La/Ta co-substituted Pca2₁ Hf0.5Zr0.5O2 (La on 6.25% of cation sites, Ta on 6.25% of cation sites), film orientation (001), +2% biaxial strain, Hf14Zr14La2Ta2O64 simulation cell, one quasi-random structure | r2SCAN (remark: not checked against measurements) | average clamped static dielectric constant 30.9 | clamped out-of-plane dielectric constant of the film (static) 33.0 | ε∞ (mean) 4.86 | low-frequency dielectric constant along [100], the long axis, at constant strain 22.4 | ε22(0), electronic plus ionic, at fixed strain 37.4 | static relative permittivity εr along the polar c-axis at constant strain 33.0
Rh(CH2CHCHCH2)Cp adsorbed on Rh(211) precovered with 7.9 O per nm², 1.78 nm² cell | optB88-vdW//rev-vdW-DF2 (remark: the same calculation in rev-vdW-DF2 missed its lab check on clean surfaces) | formation energy (against Rh(CH2CHCHCH2)Cp(g)) -2.04 eV | coverage-induced change in adsorption energy from the clean surface (positive if weaker) 1.76 eV
HfSiO4 in I4_1/amd, defect pair of a Ti-for-Hf substitution and a P-for-Si substitution, charge -3, spin 1, about C1 symmetry, nucleus: O with 1 Si at 1.61 Å, 1 Hf at 2.06 Å and 1 Ti at 2.24 Å, 2.24 Å from the atom with the most spin | HSE06 | ¹⁷O isotropic hyperfine coupling constant -3.08 MHz | anisotropic ¹⁷O hyperfine coupling constant b (A∥ = a + 2b) -0.83 MHz | ¹⁷O NQCC -3.53 MHz | quadrupolar asymmetry parameter ηQ 0.18 | ∫(ρ↑ − ρ↓) dV over the atom's Voronoi cell 0.023 electrons | s-orbital spin population in the atom's PAW sphere 0.001 electrons
α-Al2O3 in R-3c, C on O's site, net spin 0 μB at charge +2 and 1 μB at charge +1 | r2SCAN (remark: it has rearranged away from the named sites; a lower electronic state was found; one charge is never the lowest (negative U); from an extrapolated curve; such barriers missed their lab check, and real ones can be far lower) | classical barrier to electron trapping by the defect in charge state +2, from configuration-coordinate curves 0.10 eV
AlN, defect pair of a vacancy on the N sublattice and a Zr-for-Al substitution, charge +1, spin 1/2, about Cs symmetry, nucleus: Al with 3 N at 1.86 to 1.90 Å, 2.91 Å from the atom with the most spin | r2SCAN on HSE06 geometries | ²⁷Al nuclear quadrupole coupling constant (NQCC) 10.9 MHz | ∫(ρ↑ − ρ↓) dV over the atom's Voronoi cell 0.153 electrons
interstitial O atom near the interface of a GeO2 layer on Ge(001), 7.6 Å into the Ge from interface 1, bonded to 2 Ge at charge 0 | r2SCAN (remark: one site in one model; shallow levels aren't counted) | charge state of lowest formation energy over the whole Ge band gap 0.00 e
rhombohedral AlLaO3, defect pair of a Sr-for-La substitution and a Hf-for-Al substitution, most stable geometry for each charge state | HSE06 (remark: rough, as the host's stress is far from linear; not checked against measurements) | pressure coefficient of ε(+2/+1) − EV -7 meV/GPa | pressure coefficient of EC − ε(+2/+1) -2 meV/GPa
amorphous-phase In2O3, In atom (neighbours O at 2.08, 2.11, 2.14 and 2.33 Å; H at 1.81 Å; nearest metal In at 3.28 Å; 1.81 Å from the defect) at an O vacancy holding two H (charge 0; as two H on metals; the missing O was bonded to 4 In; nearest metals In at 2.0 Å, In at 2.2 Å, In at 2.3 Å, In at 2.4 Å and In at 3.3 Å) | r2SCAN (remark: such values missed their lab check, which had only other elements; a learned potential made the glass) | QCC C_Q for In-115 -267 MHz | ηQ 0.24
α-quartz SiO2(0001) with 9.7 F per nm², after replacing 0.7 O per nm² by 2 F each, reaction O(surface) + F2(g) → 2 F(surface) + 1/2 O2(g), 1.44 nm² cell | r2SCAN+rVV10 (remark: not checked against measurements) | mean ΔE_rxn from zero up to this coverage -3.91 eV
RhAl in Pm-3m, He trapped at a vacancy of Al, He next to 8 Rh and 6 Al | RPBE on rescaled r2SCAN geometries (remark: not checked against measurements) | interstitial He–vacancy binding energy without zero-point correction (positive = attractive) 3.65 eV | zero-point-corrected vacancy binding energy E_bind of interstitial He (ZPE from r2SCAN, positive when binding is favorable) 3.68 eV
amorphous InGaZnO4 with 6.9 OH per nm², reaction O-H* + SnCl4 → O-SnCl3* + HCl (first ligand exchange), 1.16 nm² cell | RPBE//r2SCAN+rVV10 (remark: not checked against measurements; one patch of a glass that a learned potential made; other bonds change too) | net energy change from isolated reactants to isolated products 0.47 eV
c-BN, Cr-for-B substitution, charge -2, spin 5/2, about Td symmetry, nucleus: B with 4 N at 1.48 to 1.59 Å, 2.58 Å from the atom with the most spin, mean of 12 alike | HSE06 (remark: in a test radical the isotropic part was over 25% off the all-electron value) | smallest-magnitude principal value of the ¹¹B hyperfine tensor 0.96 MHz | intermediate-magnitude principal value of the ¹¹B hyperfine tensor 1.22 MHz | largest-magnitude principal value of the ¹¹B hyperfine tensor 4.46 MHz | core-polarization contribution to the ¹¹B isotropic hyperfine coupling constant -0.19 MHz
a 4-atom Sb cluster on monolayer 1T-PtSe2, lowest form found, unreacted with the surface | PBEsol (remark: the same calculation in r2SCAN+rVV10 missed its lab check) | cluster binding energy per atom with respect to atoms in vacuum (> 0 if bound) 2.71 eV | fragmentation energy into adsorbed clusters of 2 and 2 atoms 2.65 eV
iridium interstitial in amorphous ZrO2, charge state 0, averaged over cells | HSE06 on r2SCAN geometries (remark: not checked against measurements; a learned potential made the glass; a lower path may be missing) | ΔE‡ for 10 Å migration from the lowest-energy site 2.64 eV
single W adatom at a triangular-microfacet step edge (B step) on the (111) face of Cu | transition-state theory on r2SCAN+rVV10 (remark: this method missed its lab check on barriers; the adatom is metastable, as it's lower once it enters or rearranges the surface; functionals disagree on its spin; the prefactor is assumed, and may be tenfold off; only a scale, as the barrier is under 3 kT) | step-down rate per path via exchange with a step-edge atom at 25 °C 6.3e+11 s⁻¹ | step-down rate per path via exchange with a step-edge atom at 100 °C 6.9e+11 s⁻¹ | step-down rate per path via exchange with a step-edge atom at 250 °C 7.7e+11 s⁻¹ | step-down rate per path via exchange with a step-edge atom at 400 °C 8.2e+11 s⁻¹
In-Zn-O in the amorphous phase (In:Zn at. ratio 1:3), O atom (bonded to 1 In and 3 Zn at 1.95 to 2.08 Å) (the lower in coupling of 2 such), undefected host, quenched structure no. 5 | r2SCAN (remark: such values missed their lab check; a learned potential made the glass) | ¹⁷O quadrupolar coupling constant C_Q 1.62 MHz | ηQ 0.59
gas-phase reaction Co(Me-amd)2 → Co(Me-amd)(CH3) + CH3NCNCH3, Me-amd: N,N'-dimethylacetamidinate | PBE0-D3(BJ) (remark: the same calculation in ωB97M-V missed its lab check on main-group barriers; the saddle lies below the separated products; a ground state's spin is unsure; a bond opens before this saddle, over an unknown barrier) | single-step activation entropy at 298 K and 1 bar 23 J/(mol K)
a 5-atom In cluster on bare cubic TaN(100), distorted, lowest heaped or upright form | PBEsol (remark: a soft, vacancy-free slab, unlike the real crystal) | minimum In-In interatomic distance in the cluster 2.90 Å | shortest distance to a surface N atom 2.43 Å | net Bader charge of the cluster 0.25 e | ms of the cluster (Hirshfeld, net) 0.0 Bohr magnetons | binding energy of the cluster to the surface, relative to the free cluster in the same frozen geometry (positive if bound) 6.17 eV
wurtzite-structure ZnO with 8.33% of its cation sites occupied by Cd, film orientation (0001), -3% biaxial strain, Zn44Cd4O48 simulation cell, one quasi-random structure | r2SCAN (remark: not checked against measurements) | squared thickness-mode coupling factor k_t² 4.0 %
HfZrO4 in P21, Sr on Zr's site, an ordered alloy, with the pure elements as reservoirs | r2SCAN with HSE06 band edges (remark: not checked against measurements) | defect formation enthalpy with the Fermi energy at midgap 4.04 eV | most stable charge state with the Fermi level at midgap -2 e
Al2Cu in I4/mcm, pair of substitutional ruthenium (replacing copper) and interstitial carbon atoms, θ-type cell of 96 sites, r = 3.92 Å, 1 common host neighbour, 4 Al around C | r2SCAN (remark: not checked against measurements; may not be converged with the k-mesh) | binding energy (positive for attraction) 0.055 eV
SiH(CH3)3(a) → Si(CH3)3(a) + H(a) on the Ir(111) surface with a preadsorbed silicon density of 7.8 atoms/nm², cell cross-section 1.03 nm^2 | rev-vdW-DF2 | stretched Si-H bond length in the TS geometry (bond breaking) 1.67 Å | imaginary frequency of the transition state (magnitude, rigid slab) 170 cm^-1 | q_Bader(ads) at the TS -0.04 e | zero-point energy contribution to the forward activation barrier -0.07 eV
gaseous TeMe(OtBu), name: (tert-butoxo)(methyl)tellurium | B2GP-PLYP-D3(BJ)//ωB97X-D3(BJ) (remark: not checked against measurements) | vertical IP 7.71 eV | ionization energy (adiabatic) 7.38 eV | EA (adiabatic) 0.52 eV | VDE (anion) 1.54 eV
reaction Si2Cl6* → 2 SiCl3* on Co/Si-terminated CoSi(100) precovered with 2.6 acac per nm², 1.56 nm² cell, acac: acetylacetonate | rev-vdW-DF2 (remark: this method missed its lab check on clean surfaces' barriers; a lower path, on which other bonds change too, may exist; it binds differently on the clean surface; the clean surface's cell may differ in width) | ΔΔE_TS (covered − clean, each vs. gas phase) 3.21 eV
the reaction NH3* + Cl* → NH2* + HCl* on Ru(0001) precovered with 5.9 Cl per nm², 1.02 nm² cell | harmonic transition-state theory on r2SCAN+rVV10//rev-vdW-DF2 (remark: the same calculation in rev-vdW-DF2 missed its lab check on clean surfaces' barriers) | log10 of the forward rate constant in s⁻¹ at 200 °C, per site at unit coverages -7.8 | log10 of the forward rate constant in s⁻¹ at 300 °C, per site at unit coverages -4.3 | log10 of the forward rate constant in s⁻¹ at 400 °C, per site at unit coverages -1.9 | 300 °C reverse rate constant per site at unit coverages, log10(k/s⁻¹) 8.4
diffusion of the pair of substitutional Ru and a vacancy on Si sites along the (112)[1-10] symmetric tilt grain boundary in C11b WSi2 | PBEsol (remark: not checked against measurements) | diffusion barrier along [1-10] 2.38 eV | diffusion barrier along [11-1] 2.57 eV | lowest-direction migration energy relative to bulk 1.45 eV | migration barrier in the easiest direction minus the bulk's, plus the segregation energy -1.30 eV
Si, defect pair of interstitial Cr and a substitutional Zn impurity, charge +1, spin 3/2, about C3v symmetry, nucleus: Zn with 4 Si at 2.28 to 2.55 Å and 1 Cr at 2.45 Å, part of the defect, 2.45 Å from the atom with the most spin | DD-PBE0 on HSE06 geometries (remark: may be spin-contaminated; rough, as it's sensitive to the k-mesh; the isotropic part lacks core polarization) | a_iso(⁶⁷Zn) 2.32 MHz | Zn-67 anisotropic HFCC A_dip (A∥ = A_iso + 2A_dip) 1.67 MHz
the gas-phase abstraction Ti(N(CH3)2)2Cl2 + SiH3 → Ti(N(CH3)2)2Cl + SiH3Cl | transition-state theory with Eckart tunneling on PBE0-D3(BJ)//ωB97X-D3(BJ) (remark: not checked against measurements; overstated, as the saddle lies below the reactants) | log10(k∞/cm³ molecule⁻¹ s⁻¹) at 100 °C -14.6 | log10(k∞/cm³ molecule⁻¹ s⁻¹) at 200 °C -14.6 | log10(k∞/cm³ molecule⁻¹ s⁻¹) at 300 °C -14.5 | log10(k∞/cm³ molecule⁻¹ s⁻¹) at 400 °C -14.5
cubic Y2O3, Co-for-Y substitution, charge -2, spin 1, on the Y site with 6 O at a mean 2.28 Å, about C1 symmetry, nucleus: O with 4 Y at 2.24 to 2.30 Å, 3.74 Å from the atom with the most spin | DD-PBE0 on HSE06 geometries | ¹⁷O isotropic hyperfine coupling constant 3.38 MHz | anisotropic ¹⁷O hyperfine coupling constant b (A∥ = a + 2b) 0.56 MHz | ¹⁷O NQCC -0.76 MHz | ∫(ρ↑ − ρ↓) dV over the atom's Voronoi cell -0.026 electrons
the reaction TiI4(g) + SiCl4(g) + 4 H2(g) → TiSi(s) + 4 HCl(g) + 4 HI(g) | r2SCAN+rVV10//rev-vdW-DF2 (remark: this method missed its lab check, putting depositions too far uphill) | reaction energy (electronic) 6.26 eV | ΔrG at 200 °C, pi = 1 bar for every gas 4.67 eV | ΔrG at 300 °C, pi = 1 bar for every gas 4.37 eV | ΔrG at 400 °C, pi = 1 bar for every gas 4.06 eV
Ga-Zn-O in the amorphous phase (Ga:Zn at. ratio 1:1), O atom (bonded to 2 Ga and 2 Zn at 1.88 to 2.03 Å), undefected host, quenched structure no. 3 | r2SCAN (remark: such values missed their lab check; a learned potential made the glass) | ¹⁷O quadrupolar coupling constant C_Q 1.48 MHz | ηQ 0.62
Zn7MgSe8 in F-43m, Sb-for-Zn substitution, ordered compound, not a random alloy, Wyckoff site 4b, 4 × Se at d_avg = 2.47 Å | DD-RSH-CAM | upper limit of the stable charge-state range 3 e | q_min (lowest stable charge state) -1 e